Task: estimate the rev-vdW-DF2 result for Mo((CH3)3CN)(N(CH3)2)2 adsorbed on Si-terminated Mo3Si(110) (remark: this method missed its lab check).
Answer: formation energy w.r.t. Mo(s) + CH4(g) + NH3(g) + H2(g) 4.82 eV